DFT results

## Hf2SnVSe8 (space group P3m1)
PBEsol+DMFT results
maximum PM-phase persistent d-shell moment: 1.231 Bohr magnetons
maximum instantaneous local moment of a d shell: 2.065 Bohr magnetons
quasiparticle mass renormalisation: 2.058